Computed values

We ran r2SCAN+rVV10 on a Mo atom (in C5MoO5; bonded to 5 C and O, and to 2 Co of the surface) of reacted Mo(CO)6 (split into C5MoO5 (on Co) and CO (on Co)) on uncovered (0001) face of cobalt (adsorbed at an areal density of 1.19/nm²) (remark: other products may be lower) and found that its shortest bond length Mo-C is 1.95 Å, its longest bond length Mo-C is 2.44 Å, its bond length Mo-O is 2.28 Å, its shortest bond length Mo-Co (to the surface) is 2.57 Å, its longest bond length Mo-Co (to the surface) is 2.60 Å and its height above the adsorbate-free surface's top heavy atom is 2.3 Å. We ran r2SCAN+rVV10 on a Mo atom (in C5MoO5; bonded to 5 C, and to 2 Pt of the surface) of the adsorbed product of the step Mo(CO)6 → Mo(CO)5* + CO* on bare Pt(111) (coverage 0.94 per nm²) (remark: the program warned about the relaxation's electronic state; the product may have lower forms) and found that its shortest bond length Mo-C is 2.04 Å, its longest bond length Mo-C is 2.14 Å, its shortest bond length Mo-Pt (to the surface) is 2.60 Å, its longest bond length Mo-Pt (to the surface) is 2.65 Å and its height above the adsorbate-free surface's top heavy atom is 2.1 Å.